Compound  Symmetry  Case  Functional  Remark  Result  lab value
Rb4CuFeF8 (rubidium copper iron fluoride)  #140  -  PBE+U  -  magnetic moment 0.4 μB per atom  -
Mo2S3Se  -  2D form, +1.5% uniaxial strain along the shortest lattice vector  DFT-PBE  -  computed band gap 1.5 eV  -
VPtSi (vanadium platinum silicide)  #216  -  DFT (LDA)  -  magnetic moment 0.3 μB per atom  -
Zr2SiGeO8  #44  -  DFT (LDA)  doubtful: it includes the strain energy of another functional's geometry  formation energy -3.1 eV per atom  -
HfWSn2O8 (hafnium tungsten tin oxide)  #47  -  MACE-MPA-0 (machine-learned potential)  -  bulk modulus 186 GPa  -
D023 ZrAl3  -  -  WC  -  computed band gap 0.0 eV  band gap 0 eV (tetragonal, a metal, no gap)
IrPtSi2 (iridium platinum silicide)  #11  +2% equibiaxial strain in (010), other strain components zero  DFT (LDA)  -  computed band gap 0.0 eV  -
CsCdF2I  Pmmm  -  PBE+D3(BJ)  -  computed smallest direct gap 2.355 eV  -
Mn2P2S3Se3  #8  -1.5% biaxial strain parallel to (001)  PBE0  doubtful: the step to a band edge, which was taken from another method's bands, may not hold here  computed band gap 3.0 eV  -
Hg4ZnSe5  R3m  +1% biaxial strain in the (0001) plane  Stillinger-Weber (force field)  -  volume 27 Å³ per atom  -
In2NiF4 (indium nickel fluoride)  #139  -  DFT-r2SCAN  not the ground state  density 5.222 g/cm³; mean distance to the nearest neighbour 2.228 Å; lattice constant a 4.002 Å; lattice constant c 14.46 Å; mean distance from the Ni site to its 6 nearest neighbours 1.992 Å  -
intermetallic MnCoNiAl  #99  +2.25% shear, axes [110] and [001]  DFT-PBEsol  -  density of states within about 0.2 eV of the Fermi level 0.511 states/eV per atom; spin polarisation near the Fermi level 35.00 %; largest spin moment on one atom 3.026 μB; energy relative to the unstrained cell 2.481 meV/atom; shear stress 3.064 GPa  -